First-principles data

HSE06 on r²SCAN geometries predicts that an In atom (with a share of the trapped electrons; neighbours O at 2.14, 2.16, 2.45 and 2.48 Å; nearest metal In at 2.97 Å; 2.95 Å from the defect) at interstitial H (charge -1; as a hydroxyl; nearest metals Zn at 2.5 Å, In at 2.8 Å, Ga at 2.9 Å, In at 2.9 Å and Ga at 3.5 Å) in low-density amorphous structure of InGaZnO₄ at 4.75 grams per cubic centimetre (remark: such values missed their lab check, which had only other elements; a learned potential made the glass; it may ionize in a larger cell; metals trap two of the electrons, and in HSE06 such forms are almost never as stable as charge +1; includes a lasting rearrangement of the glass) has a quadrupole coupling C_Q of ¹¹⁵In of 372 MHz and a field-gradient asymmetry η of 0.70.
r2SCAN gives Mg_Mo at the (110) stacking fault in molybdenum disilicide (I4/mmm, No. 139) (with a shift of 1/4[1-11]) a Bader charge of Mg (on the site nearest the fault plane) of 1.63 e, a distance from Mg to its nearest atom (on the site nearest the fault plane) of 2.598 Å, a Bader charge of Mg (far from the fault) of 1.63 e, a distance from Mg to its nearest atom (far from the fault) of 2.659 Å and a relaxation volume (far from the fault) of 5.5 Å³.
B3LYP-D4/C-PCM predicts that the third transition state in the aqueous cleavage of the Si-H bond of Si-H at a corner of a ten-atom cage cut from silicon and capped with H, as on a (111) face (a cluster model of silicon) by F⁻ (3 further explicit waters, etchant at 1 mol/L, associative path; at this point: 2 H transfers) has a Si-H distance (bond to the leaving group) of 3.199 Å and a magnitude of the imaginary frequency of 1298 cm-1.
RPBE//rev-vdW-DF2 predicts that AlH₃(N(CH₃)₃) adsorbed at the Al/Ir-terminated (110) face of IrAl (remark: the same calculation in rev-vdW-DF2 missed its lab check on binding energies) has a harmonic free energy of adsorption at 10 Pa (200 °C) of -1.44 eV, a harmonic free energy of adsorption at 10 Pa (300 °C) of -1.18 eV and a harmonic free energy of adsorption at 10 Pa (400 °C) of -0.93 eV.
r²SCAN with HSE06 band edges gives Ti at the Zr position in zirconium silicate (I4₁/amd, No. 141) (remark: less sure for a partly filled d or f shell; the host's gap may be too narrow; this method missed its lab check) a transition level above valence band (0/-1) of 4.14 eV and a transition level below conduction band (0/-1) of 2.30 eV.
PBE0-D3(BJ) predicts that gaseous LiCp has a dipole moment of 3.86 D, a HOMO energy of -6.04 eV, a theoretical HOMO-LUMO gap of 5.28 eV, a zero-point energy of 222.4 kJ/mol, a standard entropy at 298 K of 272 J/(mol K) and a harmonic wavenumber of the strongest infrared band of 791 cm-1.
rev-vdW-DF2 on r²SCAN+rVV10 geometries gives the reaction Si-O + HBr → Si-Br + H-O of one molecule with one Si-O bond in a-SiO₂ (at one 1.64 Å bond picked for a low transition state, with the attacked Si bonded to 4 O, and the leaving O to 2 Si at an angle of 128° to the bond) (remark: not checked against measurements; a learned potential made the glass) an energy of the molecule beside the bond before it reacts (relative to the free gas and the empty glass) of -0.25 eV.
HSE06 predicts that Mn at the Si position in beta-silicon nitride (charge 0, spin 3/2, about Cs symmetry, nucleus: Si with 4 N at 1.73 to 1.75 Å, 3.1 Å from the atom with the most spin, mean of 2 alike) (remark: the isotropic part lacks core polarization) has an isotropic ²⁹Si hyperfine coupling a of -7.83 MHz and an axial ²⁹Si hyperfine coupling b (A∥ = a + 2b) of -0.92 MHz.
r2SCAN gives hydrogen adsorption system on bcc molybdenum (110) with one adsorbed atom per cell (112 Å² surface cell) (remark: not checked against measurements) a fraction of reflected electrons that keep their in-plane wavevector of 0.92 and a fraction of electrons reflected into another band of 0.11.
RPBE//r²SCAN+rVV10 gives a neutral C atom on N's site in bare GaN (10-10) slab subjected to +3.0% in-plane strain (1.40 nm² cell) (remark: r2SCAN+rVV10 missed its lab check) a segregation energy from the sixth atomic layer to the top atomic layer (negative if favourable) of -0.61 eV, a segregation energy from the sixth atomic layer to the second atomic layer (negative if favourable) of -0.51 eV, a segregation energy from the sixth atomic layer to the third atomic layer (negative if favourable) of -0.39 eV and a segregation energy from the sixth atomic layer to the fourth atomic layer (negative if favourable) of -0.17 eV.
r²SCAN+rVV10 gives the reaction MoO2Cl* → MoO2* + Cl* (further dissociation; following MoO2Cl2 → MoO2Cl* + Cl*; the grafted Mo is bonded to four Co of the surface) on bare Co(0001) surface (0.84 nm² cell) a Mo-Cl distance at the transition state (a bond that the reaction breaks) of 2.94 Å and a lower bound on the transition state's imaginary frequency of 88 cm-1.
LAK predicts that fluorite-type PtSn2 (Fm-3m) (r2SCAN structure) has a ballistic conductance per area (across the (001) plane) of 0.444 ×10¹⁵ S/m², a ballistic conductance per area (across the (110) plane) of 0.466 ×10¹⁵ S/m² and a ballistic conductance per area (across the (111) plane) of 0.491 ×10¹⁵ S/m².
r2SCAN predicts that grain boundary diffusion of C in bcc Nb along the Σ3(111)[1-10] symmetric tilt boundary (remark: this method missed its lab check; a lower structure of the clean boundary exists) has an energy of the substitutional C above the most stable state of C there of 0.24 eV and an energy of the interstitial C above the most stable state of C there of 0.00 eV.
HSE06 on r²SCAN geometries predicts that F-43m 3C-SiC with Sb impurities filling 3.12% of the C sites (N_Sb = 1.5×10²¹ cm⁻³) (periodic array of neutral dopants, at the undoped r2SCAN lattice, no spin-orbit coupling) (remark: not checked against measurements) has a band velocity relative to the undoped band's (corrected for the array's band folding, at the Fermi surface) of 1.04, a spectral weight kept by the unfolded band (at the Fermi surface) of 76 %, a share of the band on Sb (at the Fermi surface) of 5.9 % and a share of the band on the replaced atom before doping (at the Fermi surface) of 0.9 %.
HSE06 predicts that a complex of B at the C position and B at the Si position in zinc-blende silicon carbide (in its lowest form at each charge) (remark: a charge isn't stable at this strain; not checked against measurements) has a change in formation energy at +2% biaxial strain in the (001) plane in the most favourable orientation (charge +1, Fermi level at the valence band top) of 79 meV.
rev-vdW-DF2 gives an antiparallel (AP) bilayer with SnS₂ above HfS₂ in the sliding transition from initial AbC AcB to final AbC BaC stacking (sites lettered from the bottom, anions in capitals, strained to a common lattice) (remark: not checked against measurements; sensitive to the choice of valence shells) an interlayer binding energy (in AbC AcB stacking) of 17.74 meV/Å², a sliding barrier (out of AbC AcB stacking) of 19.87 meV per unit cell, a sliding barrier per area (out of AbC AcB stacking) of 1.727 meV/Å², a sliding barrier (out of AbC BaC stacking) of 8.44 meV per unit cell and a peak interlayer shear stress (out of AbC AcB stacking) of 375 MPa.